Q: What does LDA give for InGa₅Te₃Se₃ (space group Cm, monoclinic) (remark: doubtful: it includes the strain energy of another functional's geometry)?
A: The formation enthalpy is -0.39 eV per atom.

Task: estimate the MACE-MPA-0 (machine-learned potential) result for Sc₂GeSe (space group P3m1, trigonal).
Answer: formation enthalpy -1.16 eV per atom